Simulation summary

| compound | space group | system | method | remark | electron affinity (EA) [eV] |
|---|---|---|---|---|---|
| CsLiPbSe2 | - | thin (001)-oriented layer, approximately 10 Å thick, indexed in the unit cell of the ordered structure | HSE12 | - | 1.87 |
| Cd2Zn3S3Se2 (100) surface | No. 44 | 7.9 Å thick film | PBEsol | - | 4.03 |
| Li2UN2 (11-20) surface | No. 164 | 3.4 Å thick film | HSE06 | doubtful | 2.09 |
| Hg3STe2 (100) surface | No. 44 | 4.5 Å thick film | optPBE-vdW | - | 4.30 |
| ScSiSe3 | - | Si-site Ge (GeSi) in a sheet, on 1 of 8 sublattice sites | HISS | - | 4.54 |
| La2PtN2 (110) surface | No. 139 | 10.5 Å thick film | r²SCAN | - | 2.64 |
| dicalcium manganate | - | thin (010)-oriented layer, around 14 Å in thickness, indices relative to the ordered structure's axes, outermost Ca exchanged for Pb | r²SCAN | - | 3.71 |
| Mo2SSeTe2 | No. 8 | two-dimensional (2D) nanosheet, 1L nanosheet | r2SCAN+D3(BJ) | doubtful | 3.96 |
| CsLaTe2 (11-20) surface | No. 160 | 7.0 Å thick film | PBEsol | - | 2.69 |
| tetragonal zircon bismuth orthovanadate (100) surface | - | 7.3 Å thick film | r2SCAN+D3(BJ)-ATM | - | 4.24 |
| In4PAsSb2 (11-20) surface | No. 156 | 6.6 Å thick film | PBEsol | - | 4.28 |
| Rb4IrO4 (010) surface | No. 12 | 9.7 Å thick film | HSE06 | - | 2.43 |
| ordered In0.75Al0.25Sb (11-20) surface | No. 156 | 9.1 Å thick film | MS-B86bl | - | 3.64 |
| Pb2SO4F2 (001) surface | No. 15 | 8.2 Å thick film | HSE06 | - | 1.61 |
| K2BeO2 (010) surface | No. 14 | 5.7 Å thick film | HLE16 | - | 1.02 |
| In3GaTe2Se2 | Pm | sheet, 2 layers | LDA | doubtful | 4.84 |
| BeZnS2 | Pna21 | (100) surface, 9.3 Å film | r2SCAN+D3(BJ) | - | 2.69 |
| ScSeS | C2/m | (001) surface, 15.1 Å film | LDA | - | 4.58 |
| yttrium orthoniobate (010) surface | No. 13 | 16.2 Å thick film | PBEsol | - | 4.00 |
| CuBiO2 (010) surface | No. 12 | 9.0 Å thick film | PBEsol | - | 3.45 |
| AgBS2 (001) surface | No. 15 | 11.6 Å thick film | PBEsol+D3(BJ) | - | 4.08 |
| ordered Mg0.5Zn0.5O | - | thin (001)-oriented layer, slab thickness ca. 12 Å, Miller indices {110} referred to the underlying cubic lattice | LDA | - | 5.00 |
| KLiS | - | thin (100)-oriented layer, about 13 Å thick, with sodium in place of the outermost potassium | HSE06 | - | 1.72 |
| MgCd3Zn2S6 | P31m | (10-10) surface, 6.0 Å film | vdW-DF-cx | - | 3.67 |